First-principles data

We ran r2SCAN meta-GGA on the Al–Nb complex (Al_Sn–Nb_Sn) in rutile tin dioxide (defect charge of 0) and found that its Sn Bader charge (one atom, 4.5 Å from the defect center) is 2.56 e, its Sn Bader charge (one atom, 4.6 Å from the defect center) is 2.56 e and its Sn Bader charge (one atom, 4.9 Å from the defect center) is 2.57 e.